Computed values

clean Si(100)-p(2×2) with buckled dimers, reaction Si2H6 → SiH3* + SiH3*, slab cell with a surface area of 1.18 nm² by HSE06-D3(BJ)//r2SCAN+rVV10 (remark: not checked against measurements) -> reaction energy before product desorption, relative to the separated reactants -2.75 eV
a-Al2O3 (7.2 OH/nm²), reaction [CH3S]* + Mo(CO)6 → [CH3S]Mo(CO)5* + CO at a full inhibitor layer of methanethiol (bound by MeSH + OH* → CH3S* + H2O; 4.5 per nm²), less one molecule per cell,, slab cell with a surface area of 1.11 nm² by rev-vdW-DF2//r2SCAN+rVV10 (remark: not checked against measurements; one patch of a glass that a learned potential made; the slab has a lower form) -> reaction energy before product desorption, relative to the separated reactants -0.07 eV, ΔE_rxn (separated reactants → separated products) 0.07 eV
reaction of adsorbed Ti(C2H5)Br3 with adsorbed H to give adsorbed TiBr3 and adsorbed C2H6 on Al-terminated γ-TiAl(110) by rev-vdW-DF2 (remark: this method puts whole depositions too far uphill) -> energy of reaction with all species adsorbed separately 0.13 eV
TiF4(a) → TiF3(a) + F(a) on Si-terminated C54-TiSi2(111) with 8.8 atoms/nm² of predeposited Si, lateral cell area: 1.36 nm² by rev-vdW-DF2 (remark: this method puts whole depositions too far uphill) -> energy of reaction with all species adsorbed separately -0.03 eV
bare Ru(0001), reaction AlEt3 → AlEt2* + Et* (AlEt3 = triethylaluminium), 1.01 nm² cell by rev-vdW-DF2//r2SCAN+rVV10 (remark: not checked against measurements; other bonds change too) -> E(adsorbed products) − E(separated reactants), with the surface annealed -2.80 eV
reaction Sc(CH3)Cp2* → ScCp2* + CH3* on Al/Sc-terminated Al3Sc(111) by r2SCAN+rVV10//rev-vdW-DF2 (remark: this method puts whole depositions too far uphill) -> energy of reaction with all species adsorbed separately -0.26 eV
reaction Cu(dmap)* → Cu(CH3N(CH3)CH2CH(CH2)O)* + H* on Al-terminated θ-CuAl2(001), dmap: 1-dimethylamino-2-propoxide by optB88-vdW//rev-vdW-DF2 (remark: this method puts whole depositions too far uphill) -> energy of reaction with all species adsorbed separately 0.09 eV
amorphous SiO2 surface with a Si-CH3 density of 4.1 nm⁻², reaction Hf(MeCp)2Me(OMe) → Hf(MeCp)2(OMe)* + Me* (opening one of the surface's Si-O bonds; Hf(MeCp)2Me(OMe) = methoxo(methyl)bis(methylcyclopentadienyl)hafnium), slab cell with a surface area of 1.45 nm² by r2SCAN+rVV10 (remark: not checked against measurements; may include the release of crowding strain; one patch of a glass that a learned potential made; the slab may have a lower form) -> E(adsorbed products) − E(separated reactants), with the surface annealed -0.95 eV
CHCO* → CHC* + O* on Mo(321) by optB88-vdW//rev-vdW-DF2 (remark: not checked against measurements) -> energy of reaction with all species adsorbed separately -1.66 eV
CH2CO* → CH2C* + O* on Rh(111) by optB88-vdW//rev-vdW-DF2 (remark: not checked against measurements) -> energy of reaction with all species adsorbed separately -0.26 eV
amorphous AlN, reaction Al-N + H2O → Al-OH + H-N of one molecule with one Al-N bond, at one 2.04 Å bond picked for a low transition state, with the attacked Al bonded to 4 N, and the leaving N to 4 Al at angles of 87°, 114° and 116° to the bond by r2SCAN+rVV10 (remark: this method missed its lab check on reaction energies; a learned potential made the glass; other bonds change too; the search is unsure in glasses with a metal) -> overall reaction energy from the free gas molecule and guest-free glass to the product (negative if downhill) -1.12 eV
NH2/NH-terminated amorphous Si3N4 (4.3 NH2/nm², 4.3 NH/nm²), reaction CH3O3S* + H* → MeSO3H at a full inhibitor layer of methanesulfonic acid (bound by MeSO3H + NH2* → CH3SO3* + NH3; 3.4 per nm²), slab cell with a surface area of 1.16 nm² by optB88-vdW//r2SCAN+rVV10 (remark: r2SCAN+rVV10 missed its lab check on layers' densities and losses; its edge-sharing tetrahedra may be unusually reactive; one patch of a glass that a learned potential made; the slab has a lower form) -> energy of reaction to the adsorbed products 2.98 eV, reaction energy including product desorption 4.24 eV, energy required to desorb the gaseous product 1.26 eV
decomposition of surface-bound SiH3OH to SiH3* and OH* on Ru/Si-terminated CsCl-type RuSi (110) by RPBE//rev-vdW-DF2 (remark: not checked against measurements) -> energy of reaction with all species adsorbed separately 0.60 eV
MoSi2(10-11) surface reaction SiI2CH3* → SiICH3* + I* (hexagonal crystal structure, Si-terminated slab) by RPBE//rev-vdW-DF2 (remark: not checked against measurements; the surface itself rearranges) -> energy of reaction with all species adsorbed separately -0.74 eV
the reaction CH2NH* → CH2* + NH* on Al/Co-terminated CoAl(110) by optB88-vdW//rev-vdW-DF2 (remark: not checked against measurements) -> energy of reaction with all species adsorbed separately -0.12 eV
the reaction SiIOH* → SiOH* + I* on Si-terminated tetragonal WSi2(112) by RPBE//rev-vdW-DF2 (remark: not checked against measurements) -> energy of reaction with all species adsorbed separately -0.28 eV